| Formula | Space group | System | Method | Remark | r_min(Sn–Ge), charge state q = -2 [Å] | Distance of the Sn atom from the lattice site, charge -2 [Å] |
|---|---|---|---|---|---|---|
| ordered GeSe0.25S0.75 | P-1, #2 | sulfur-site tin, alloy with ordered site occupancy, 2i crystallographic site with 3 adjacent germanium atoms, 2.43 Å away on average | hybrid DFT (HSE06) | this charge state isn't settled | 2.66 | 0.19 |